{"compound": "slab of Si(110) whose top-layer atoms are each capped with one H", "system": "etch step (*Si)(*SiH)2SiF + HF(g) + HF(g) → (*SiH)2SiF2 + *SiH + HF(g) (HF breaking the Si-Si back bond, with a second HF as the proton's relay), A_cell = 1.25 nm²", "method": "HSE06-D3(BJ)//r²SCAN+rVV10", "remark": "r2SCAN+rVV10 missed its lab check on barriers", "activation barrier relative to the adsorbed reactants [eV]": 1.98, "energy of the transition state with respect to the infinitely separated reactants [eV]": 1.32, "reverse barrier from an intermediate [eV]": 2.34}
{"compound": "a-SiO2 (4.1 OH/nm²)", "system": "etch step (*O)SiF3 + SF4(g) → *OSF3 + SiF4(g) (SF4 breaking the last Si-O back bond; once the site has reacted with 2 HF), initial d(Si-F) = 1.56, 1.57, 1.57 Å and d(Si-O) = 1.60 Å at the reacting Si, 1.60 Å bond broken, cell area 1.45 nm²", "method": "HSE06-D3(BJ)//r²SCAN+rVV10 with a CCSD(T) cluster correction", "remark": "r2SCAN+rVV10 missed its lab check on barriers; one patch of a glass that a learned potential made; one site of one small amorphous model; the surface is metastable, as it has a lower form", "activation barrier relative to the adsorbed reactants [eV]": 0.61, "energy of the transition state with respect to the infinitely separated reactants [eV]": 0.20, "reverse barrier from an intermediate [eV]": 0.15}
{"compound": "Si0.5Ge0.5(100)-(2×1) slab with every dimer atom bonded to a single H", "system": "etch step (*Ge)Ge(OH)3 + H2O(g) → *GeH + Ge(OH)4(g) (H2O breaking the last Ge-Ge back bond; once the site has reacted with 2 H2O), 1.22 nm² slab cell", "method": "ωB97M-V//r²SCAN+rVV10 with a CCSD(T) cluster correction", "remark": "r2SCAN+rVV10 missed its lab check on barriers; one random arrangement of the alloy", "activation barrier relative to the adsorbed state [eV]": 1.91, "ETS − E_separated reactants [eV]": 1.48, "backward barrier from the adsorbed product state [eV]": 1.78}
{"compound": "chlorinated monoclinic HfO2(-111), with 9.2 Cl per nm²", "system": "ligand transfer Cl* + CH3COOH → CH3COO* + HCl, which hands CH3COO to a top Hf atom (originally bonded to 4 O and 3 Cl), 1.31 nm² cell", "method": "r²SCAN+rVV10", "remark": "this method missed its lab check on barriers; includes the strain of a crowded layer", "activation barrier relative to the adsorbed state [eV]": 1.30, "ETS − E_separated reactants [eV]": 0.63, "overall activation energy with desorption included, taken as the largest climb from any state to a later one [eV]": 1.30}